orthorhombic MgPd₆In₅ (Cmmm, no. 65) by DFT (r2SCAN) => resistivity times mean free path along worst axis 10.7 ×10⁻¹⁶ Ω m²